formula  space group  system  theory  remark  result
pyrochlore Ir2Y2O7  -  N_O (next to 2 Ir), sublattice concentration 1/28  DFT-PBEsol  -  DOS within ~0.4 eV of EF 0.395 states/eV per atom
ZrO2  P42/nmc  Pb substituting for Zr, 1 in 8  DFT-HSE06  -  cell length a 3.607 Å; c 5.249 Å; average distance from the dopant site to its 4 nearest neighbors 2.084 Å; atomic volume change ΔΩ/Ω0 1.894 %
La4Pt  I4/m  neutral Pt vacancy, 25-atom cell  MVS  -  DOS within ~0.4 eV of EF 1.310 states/eV per atom
TiZn3  P63/mmc  (0001) surface, 8.5 Å film  DFT-PBEsol  -  surface energy 1.6 J/m^2
ZrCaAsPO8  No. 8  -  DFT-HSE06  -  atomic volume 14 Å3/atom
Mn2B (101)  No. 140  4.7-Å-thick slab  DFT-PBEsol  doubtful  DOS within ~0.2 eV of EF 0.739 states/eV per atom; spin polarization ratio near the Fermi energy -6.29 %; max. atomic spin moment ms 2.696 Bohr magnetons
CuNiSr2 (10-10)  No. 194  7.2-Å-thick slab  HSEsol  -  calculated bandgap 0.0 eV
Ga4WCrTi4  No. 83  -  MACE-MPA-0 (machine-learned potential)  -  arithmetic mean of the Voigt and Reuss shear moduli 76.32 GPa; Hill Young's modulus EH 193.2 GPa; highest Gamma-point phonon wavenumber of the calculated cell 276.3 cm^-1; enthalpy of mixing ΔH_mix from the P4/mbm end members Ti2CrGa2 and Ti2WGa2 -31.90 meV atom⁻¹; Poisson's ratio νH in the Hill approximation 0.266; longitudinal sound velocity vl (polycrystalline) 5.685 km s⁻¹
Al5Ni4Rh  No. 123  -  DFT-r2SCAN  -  atomic volume 12 Å3/atom
Mg3CuAl3Ge2  P-62m  (10-10) surface, 11.6 Å film  DFT-HSE06  doubtful: it includes the strain energy of another functional's geometry  surface energy 0.8 J/m^2
Y2H2BrI3  No. 156  neutral Li_i, 32 atoms/cell  r2SCAN+D3(BJ)  -  maximum displacement of a host atom from its unrelaxed position 0.047 Å
ordered Mg0.25Zn0.75S0.25Se0.75 (010)  No. 8  10.0-Å-thick slab  DFT (LDA)  doubtful: it includes the strain energy of another functional's geometry  surface energy 0.6 J/m^2
CrCo2In  Fm-3m  Sn substituting for In, 1 in 8  DFT-r2SCAN  -  DOS within ~0.4 eV of EF 0.992 states/eV per atom; spin polarization ratio near the Fermi energy 20.27 %; net spin magnetisation per cell 28.85 Bohr magnetons; max. atomic spin moment ms 2.301 Bohr magnetons
NiCuSn2  P-3m1  (10-10) surface, 13.9 Å film  DFT-HSE06  doubtful: it includes the strain energy of another functional's geometry  surface energy 1.1 J/m^2
Sc2SeSTe  No. 8  -  RPA@r2SCAN  -  enthalpy of formation -1.8 eV/atom
Fe6Si  No. 166  Ru_Fe (next to 8 Fe), sublattice concentration 1/24  OFR2  doubtful: it includes the strain energy of another functional's geometry  ΔE_sub 0.7 eV